Crystal & Symmetry & System & Functional & Distance from the W atom to its nearest neighbour, Te (charge +3) [Å] & Distance from the W atom to its nearest neighbour, Sb (charge +2) [Å] & Distance from the W atom to its nearest neighbour, Te (charge 0) [Å] \\
\hline
BiSbTe3 & P2/m & W interstitial, alloy with ordered site occupancies & HSE & 2.79 & 2.74 & 2.44 \\